compound & symmetry & system & method & remark & average electron effective mass [m0] & expt. \\
\hline
Ga2O3 & P-3m1 & - & r2SCAN & - & 0.29 & Ga2O3 (β, C2/m): electron mass = 0.28 m_e (single crystal, approximate) \\
clinopyroxene calcium magnesium metasilicate & - & - & PBE+D3(BJ) & - & 0.44 & - \\
mercurous bromide (HgBr) & No. 139 & [100] axis strained uniaxially by -1.6% & r²SCAN+D3(BJ) & - & 0.35 & - \\
Sr2TiPbO6 & P4/mmm & - & LDA & - & 0.19 & - \\
B$_2$NP & No. 115 & - & r2SCAN & - & 0.30 & - \\
BaCaTi2O6 & Amm2 & +2% biaxial strain in the (001) plane, other dimensions held & PBE & - & 0.92 & - \\
Cs3YBr6 & Fm-3m & at 6 GPa & r2SCAN & - & 0.73 & - \\
BaO$_9$Sr$_2$Ti$_3$ & No. 164 & +0.75% (0001) biaxial strain & r2SCAN & doubtful: the result may have an error that comes from the set-up or the analysis & 0.64 & - \\